Al1 N1, sheet
functional: r²SCAN+D3(BJ)-ATM
valence band maximum below the vacuum level: 5.55 eV